DFT results

HSE06 predicts that an interstitial H atom adjacent to P substituting for C in 4H-SiC (C_h site, net magnetic moment 0 μB at q = +2 and 1 μB at q = +1, not the lowest-energy form but a metastable one at q = +2) (remark: one charge is never the lowest (negative U); the pair isn't bound at some charges; one vibration describes it poorly; such values missed their lab check) has a Huang–Rhys factor S for relaxation in charge state +2 from the geometry of charge state +1 of 9.4, an effective mode energy in charge state +2, one-dimensional +2/+1 configuration coordinate of 185 meV and an effective mode energy in charge state +1, one-dimensional +2/+1 configuration coordinate of 78 meV.
DD-r2SCAN gives F on As's site in zinc-blende GaAs (space group F-43m) (net spin 1 μB at charge +1 and 0 μB at charge 0) (remark: one charge is never the lowest (negative U); it has rearranged away from the named sites; one vibration describes it poorly; from an extrapolated curve; such values missed their lab check) a Huang–Rhys factor S for relaxation in charge state +1 from the geometry of charge state 0 of 70.
DD-r2SCAN predicts that a Si-site vacancy in ZrSiO4 (space group I41/amd) (μ_tot(q = -1) = 1 μB, μ_tot(q = -2) = 0 μB, q = -2 in a metastable atomic configuration) (remark: one charge is never the lowest (negative U); one vibration describes it poorly; such values missed their lab check) has a Huang–Rhys factor S for relaxation in charge state -1 from the geometry of charge state -2 of 89, an effective mode energy in charge state -1, one-dimensional -1/-2 configuration coordinate of 24 meV, a Huang–Rhys factor S for relaxation in charge state -2 from the geometry of charge state -1 of 55, an effective mode energy in charge state -2, one-dimensional -1/-2 configuration coordinate of 29 meV, an emission bandwidth at 0 K for electron capture by a center of charge -1 of 0.48 eV and a full width at half maximum of the emission band at 0 K for hole capture at charge -2 of 0.54 eV.
DD-r2SCAN predicts that an interstitial O atom in w-AlN (spin state with total moment 0 μB for defect charge 0 and 1 μB for defect charge -1) (remark: one charge is never the lowest (negative U); one vibration describes it poorly; such values missed their lab check) has a Huang–Rhys factor S for relaxation in charge state 0 from the geometry of charge state -1 of 68, an effective mode energy in charge state 0, one-dimensional 0/-1 configuration coordinate of 40 meV, an effective mode energy in charge state -1, one-dimensional 0/-1 configuration coordinate of 54 meV and a full width at half maximum of the emission band at 0 K for hole capture at charge -1 of 0.57 eV.